Computed values

Sc6Mg2O (Fm-3m, No. 225) was studied in DFT (r2SCAN), where its Vzz(Sc) equals -0.95 ×10²¹ V/m², its Sc quadrupolar asymmetry parameter ηQ equals 0.00, its absolute value of eQV_zz/h at the scandium nucleus equals 5.06 MHz, its position of the highest-frequency peak in the scandium NQR spectrum equals 1.08 MHz, its Vzz(Mg) equals 0.00 ×10²¹ V/m² and its Vzz(O) equals 0.00 ×10²¹ V/m².
RbYbP4O12 (P21/c) was studied in DFT (r2SCAN), where its Vzz(Rb) equals -3.02 ×10²¹ V/m², its Rb quadrupolar asymmetry parameter ηQ equals 0.51, its absolute value of eQV_zz/h at the rubidium nucleus equals 9.75 MHz and its position of the highest-frequency peak in the rubidium NQR spectrum equals 5.08 MHz.
Within r2SCAN+rVV10, BaZnSn2Se6 (C2/c, No. 15) is found to have a Vzz(Ba) of 8.84 ×10²¹ V/m², a Ba quadrupolar asymmetry parameter ηQ of 0.46, an absolute value of eQV_zz/h at the barium nucleus of 50.4 MHz, a position of the highest-frequency peak in the barium NQR spectrum of 26.1 MHz, a Vzz(Zn) of 6.27 ×10²¹ V/m² and a Zn quadrupolar asymmetry parameter ηQ of 0.28.
Sr2Ag3AuIn4 (P-4m2) was studied in DFT (r2SCAN), where its Vzz(Sr) equals 0.92 ×10²¹ V/m², its Sr quadrupolar asymmetry parameter ηQ equals 0.08, its absolute value of eQV_zz/h at the strontium nucleus equals 6.81 MHz and its position of the highest-frequency peak in the strontium NQR spectrum equals 1.13 MHz.
Within DFT (r2SCAN), Y4Ni3Pd (Pm, No. 6) is found to have a Vzz(Pd) of 5.78 ×10²¹ V/m², a Pd quadrupolar asymmetry parameter ηQ of 0.90, an absolute value of eQV_zz/h at the palladium nucleus of 92.3 MHz and a position of the highest-frequency peak in the palladium NQR spectrum of 24.8 MHz.
Within DFT (r2SCAN), Eu2YbCoC4 (C2/m, No. 12) is found to have a Vzz(Eu) of -9.07 ×10²¹ V/m², a Eu quadrupolar asymmetry parameter ηQ of 0.76, an absolute value of eQV_zz/h at the europium nucleus of 198 MHz, a position of the highest-frequency peak in the europium NQR spectrum of 54.5 MHz, a Vzz(Co) of -12.5 ×10²¹ V/m² and a Co quadrupolar asymmetry parameter ηQ of 0.55.
MgSi (Pnma, No. 62) was studied in DFT (r2SCAN), where its Vzz(Mg) equals -0.72 ×10²¹ V/m², its Mg quadrupolar asymmetry parameter ηQ equals 0.37, its absolute value of eQV_zz/h at the magnesium nucleus equals 3.45 MHz, its position of the highest-frequency peak in the magnesium NQR spectrum equals 1.01 MHz, its Vzz(Si) equals -1.28 ×10²¹ V/m² and its Si quadrupolar asymmetry parameter ηQ equals 0.74.
Ca2MnO3(PO4) (Cm, No. 8) was studied in r2SCAN+U, where its Vzz(Ca) equals 2.41 ×10²¹ V/m², its Ca quadrupolar asymmetry parameter ηQ equals 0.78, its absolute value of eQV_zz/h at the calcium nucleus equals 2.38 MHz, its position of the highest-frequency peak in the calcium NQR spectrum equals 0.476 MHz, its Vzz(Mn) equals 2.42 ×10²¹ V/m² and its Mn quadrupolar asymmetry parameter ηQ equals 0.39.
Within DFT (r2SCAN), CoRh2Te2 (Ibam, No. 72) is found to have a Vzz(Te) of 5.61 ×10²¹ V/m² and a Te quadrupolar asymmetry parameter ηQ of 0.39.
Cs2Fe2O(PO4)2 (P-1, No. 2) was studied in r2SCAN+U, where its Vzz(P) equals -4.15 ×10²¹ V/m² and its P quadrupolar asymmetry parameter ηQ equals 0.09.
Within DFT (r2SCAN), Ca2CuGa3 (Cm, No. 8) is found to have a Vzz(Cu) of 2.29 ×10²¹ V/m², a Cu quadrupolar asymmetry parameter ηQ of 0.12, an absolute value of eQV_zz/h at the copper nucleus of 12.2 MHz and a position of the highest-frequency peak in the copper NQR spectrum of 6.10 MHz.
CaCrGe3 (P63/mmc) was studied in DFT (r2SCAN), where its Vzz(Ca) equals 0.49 ×10²¹ V/m², its Ca quadrupolar asymmetry parameter ηQ equals 0.00, its absolute value of eQV_zz/h at the calcium nucleus equals 0.487 MHz, its position of the highest-frequency peak in the calcium NQR spectrum equals 0.104 MHz, its Vzz(Cr) equals -0.28 ×10²¹ V/m² and its Cr quadrupolar asymmetry parameter ηQ equals 0.00.
CsTl2NbO4 (Pmn21) was studied in r2SCAN+rVV10, where its Vzz(Nb) equals 4.15 ×10²¹ V/m², its Nb quadrupolar asymmetry parameter ηQ equals 0.45, its absolute value of eQV_zz/h at the niobium nucleus equals 32.1 MHz and its position of the highest-frequency peak in the niobium NQR spectrum equals 5.27 MHz.
Na3PoS2 (Ibam, No. 72) was studied in r2SCAN+rVV10, where its Vzz(Po) equals -212 ×10²¹ V/m², its Po quadrupolar asymmetry parameter ηQ equals 0.46, its Vzz(S) equals 8.91 ×10²¹ V/m², its S quadrupolar asymmetry parameter ηQ equals 0.02, its absolute value of eQV_zz/h at the sulfur nucleus equals 15.0 MHz and its position of the highest-frequency peak in the sulfur NQR spectrum equals 7.48 MHz.
Within DFT (r2SCAN), Pb4GdSb3O13 (R3m, No. 160) is found to have a Vzz(Gd) of 12.1 ×10²¹ V/m², a Gd quadrupolar asymmetry parameter ηQ of 0.00, an absolute value of eQV_zz/h at the gadolinium nucleus of 371 MHz, a position of the highest-frequency peak in the gadolinium NQR spectrum of 185 MHz, a Vzz(Sb) of -12.4 ×10²¹ V/m² and a Sb quadrupolar asymmetry parameter ηQ of 0.04.
NaLi3Si6 (Pnma, No. 62) was studied in DFT (r2SCAN), where its Vzz(Na) equals 0.64 ×10²¹ V/m², its Na quadrupolar asymmetry parameter ηQ equals 0.15, its absolute value of eQV_zz/h at the sodium nucleus equals 1.62 MHz and its position of the highest-frequency peak in the sodium NQR spectrum equals 0.811 MHz.